Simulation summary

| crystal | experiment | theory | bulk modulus [GPa] |
|---|---|---|---|
| infinite-layer barium cuprate | BaCuO2 (Im-3m): bulk modulus = 114 GPa | r²SCAN+U | 111 |